{"compound": "intermetallic SrEuAuBi", "space_group": "F-43m, #216", "method": "r2SCAN+rVV10", "site-projected magnetic moment of Eu [μ_B]": 6.92, "site-projected magnetic moment of Bi [μ_B]": -0.06}
{"compound": "Cl3 H2 Zr1", "space_group": "P63/mmc, #194", "method": "r2SCAN+rVV10", "site-projected magnetic moment of Zr [μ_B]": 0.06}